DFT results

## Au2Ti4N3 in P-3m1, (0001) surface
r2SCAN meta-GGA results
γ_surf: 0.99 J/m^2

## COS in R3m, (21-31) face
r2SCAN+rVV10 results
γ_surf: 0.10 J/m^2